Computed values

## corundum (Al₂O₃), hydrogen–fluorine defect pair (Hᵢ–F(O)), charge +1, spin 1/2, about C1 symmetry
r2SCAN on HSE06 geometries results
remark: this charge is never the stable one
net spin on all the Al atoms: 0.01 electrons
net spin on all the F atoms: 0.03 electrons
net spin on all the H atoms: 0.66 electrons
net spin on all the O atoms: 0.30 electrons